Simulation summary

rhombohedral Al3NiHf2 (R-3m); HSE06 hybrid DFT; enthalpy of formation -0.6 eV atom⁻¹
rhombohedral Al2Cr5CN2 (R-3m), ferromagnetic order; HSE06 hybrid DFT; calculated band-gap energy 0.0 eV
rhombohedral TiAg2Br6 (R-3); PBEsol+DMFT; calculated band-gap energy 0.9 eV
orthorhombic Ga2CuSc (Cmcm); r2SCAN meta-GGA; volume per atom 16 A^3/atom
trigonal Mo3NbSe6Te2 (P3m1); r²SCAN+D3(BJ) (remark: doubtful: the average over energy may be far from the value at the Fermi level itself, and can even change the other way); average DOS within approximately ±0.4 eV of the Fermi level 0.251 states/eV per atom
cubic NiSr2O4 (Fd-3m); PBEsol+U; calculated band-gap energy 0.0 eV
orthorhombic NTe (Cmcm), initial structure: P21/c; LDA (VWN) (remark: doubtful: it includes the strain energy of another functional's geometry); E − E(Cmcm) -1.83 meV per atom
C3Te2 (Cmce), at 8 GPa; vdW-DF; average DOS within approximately ±0.4 eV of the Fermi level 0.395 states/eV per atom